[PET-OMat-S+D3(BJ) (machine-learned potential)] Cs2BaSrCl6 (P4/m) (remark: doubtful: the cell and its end members may not have kept one structure): mixing energy relative to CsSrCl₃ and CsBaCl₃ in the P4/mbm structure = 4.716 meV atom⁻¹